DFT results

Task: estimate the DFT (r2SCAN) result for MnCo3Al2 (P4/mmm).
Answer: magnetic moment 0.00 μB/atom

Task: estimate the DFT (r2SCAN) result for ScMnO3 (Cc).
Answer: magnetic moment 0.00 μB/atom

Q: What does DFT (r2SCAN) give for Lu2B4O9 (P-1)?
A: The magnetic moment is 0.00 μB/atom.

Q: What does DFT (r2SCAN) give for Ga2ScN3 (Pmn2_1)?
A: The magnetic moment is 0.00 μB/atom.

Q: What does r2SCAN+rVV10 give for Ge3C3Sb2 (P-1)?
A: The magnetic moment is 0.00 μB/atom.

Task: estimate the r2SCAN+rVV10 result for Ga2SiS5 (P2_1).
Answer: magnetic moment 0.00 μB/atom

Task: estimate the DFT (r2SCAN) result for TcTaSrKO6 (Cmmm).
Answer: magnetic moment 0.00 μB/atom

Task: estimate the SCAN result for TiMnN2 (P2/c).
Answer: magnetic moment 0.00 μB/atom

Task: estimate the DFT (r2SCAN) result for Ga2SiN3 (Pnnm).
Answer: magnetic moment 0.00 μB/atom

Q: What does DFT (r2SCAN) give for In2CuGeO6 (Pmmn)?
A: The magnetic moment is 0.00 μB/atom.

Task: estimate the r2SCAN+U+rVV10 result for Fe2SBr2 (Cmcm).
Answer: magnetic moment 0.00 μB/atom

Q: What does hybrid DFT (HSE06) give for InAl3O6 (C2/c)?
A: The magnetic moment is 0.00 μB/atom.